Calculated properties

* CoMn2TiO6 (R3): HSE06 theoretical largest gap near E_F 2.211 eV, theoretical ε(lowest unoccupied) − ε(highest occupied) 2.211 eV, largest atomic spin magnetic moment 4.492 μB
* TiCrCl6, two-dimensional crystal: SOGGA electron affinity 4.94 eV
* RhIn2 (I4/mcm), (101) slab, 10.7 Å film: HSE06 (remark: doubtful: it includes the strain energy of another functional's geometry) γ_surf 0.91 J/m^2
* Cs2SCl4Br2 (I4/mmm), (100) slab, 11.1 Å film: HSE03 theoretical energy band gap 2.75 eV
* GeBi4Se7 (P-3m1), Te substituting for Se (site 1 of 4), 1 in 21: GW (G₀W₀@r2SCAN) theoretical largest gap near E_F 0.763 eV, theoretical ε(lowest unoccupied) − ε(highest occupied) 0.763 eV
* LaZn2As2, thin (10-11)-oriented layer, about 10 Å thick (on the ordered crystal's own axes), with Li for the outermost Zn: HSEsol+SOC theoretical energy band gap 0.00 eV
* Zr2CSi (Pmn21), (100) slab, 4.8 Å film: PBEsol average nearest-neighbor distance 2.212 Å, z_max − z_min of the slab's atomic positions 3.245 Å, smallest interatomic separation 1.895 Å
* CaTlTeI (R3m): LDA min. optical phonon freq. at Γ (imag. as negative) 53.32 cm^-1